DFT results

Formula	System	Functional	Remark	Initial-state Zn 1s binding-energy shift (relative to its element's mean in the defect-free film) [eV]	Initial-state Zn 1s binding-energy shift (relative to the same atom without the defect) [eV]
amorphous InGaZnO4	Zn atom (bonded to 4 O; 3.71 Å from the defect) at an O vacancy holding two H (charge +2; as one H on metal and a hydroxyl; the missing O was bonded to 3 In and 1 Ga; nearest metals In at 2.1 Å, In at 2.2 Å, Ga at 2.3 Å, In at 2.4 Å and Ga at 3.4 Å)	r2SCAN	not checked against measurements; a learned potential made the glass; without the cell's charged background, about 0.2 eV higher per unit of positive charge; with the core hole its sign may differ	-0.07	0.08
amorphous In-Ga-Zn oxide (In:Ga:Zn = 1:1:4)	Zn atom (bonded to 4 O; 2.47 Å from the defect) at interstitial H (charge +1; as a hydroxyl; nearest metals Ga at 2.5 Å, Zn at 2.5 Å, Zn at 2.5 Å, Zn at 2.6 Å and Zn at 2.9 Å)	r2SCAN	not checked against measurements; a learned potential made the glass; without the cell's charged background, about 0.2 eV higher per unit of positive charge; with the core hole its sign may differ	0.18	0.53